H_i in amorphous InGaZnO$_{4}$ with a low mass density of 4.75 g/cm³, 168-atom sample no. 5 | HSE06 (relaxed in HSE06) + transition-state theory with r2SCAN prefactors (remark: a learned potential made the glass; the activation energy is too high, to judge by measurements) | activation energy of the defect's diffusivity (charge +1, 100 to 400 °C): 1.53 eV | log10 of the diffusivity's Arrhenius prefactor in cm²/s (charge +1, 100 to 400 °C): -1.1